Simulation summary

SrHfSi₃O₉ [P-6c2], P replacing Si (P_Si) / r2SCAN with HSE06 band edges / trap level Et − Ev (−1/+1): 5.04 eV / trap depth Ec − Et (−1/+1): 1.51 eV